DFT results

compound	space group	functional	result
Y4Ni2Ru2Ga	Cm	MACE-MPA-0 (machine-learned potential)	Hill-averaged shear modulus G<sub>H</sub> 34.31 GPa; VRH Young's modulus 91.28 GPa; maximum zone-centre vibrational frequency of the computational cell 203.0 cm-1; ΔH<sub>mix</sub> relative to Y<sub>4</sub>Ni<sub>4</sub>Ga (C2/m) and Y<sub>4</sub>Ru<sub>4</sub>Ga (C2/m) -28.48 meV/atom; Poisson's ratio (Hill) 0.330; polycrystalline longitudinal elastic wave velocity v<sub>l</sub> 4.482 km/s
Fe3Co2Ni7	C2	SevenNet-0 (machine-learned potential)	Hill-averaged shear modulus G<sub>H</sub> 50.46 GPa; VRH Young's modulus 137.4 GPa; Poisson's ratio (Hill) 0.361; polycrystalline longitudinal elastic wave velocity v<sub>l</sub> 5.158 km/s; polycrystalline shear wave velocity 2.405 km/s; Θ<sub>D</sub> (elastic) 362.1 K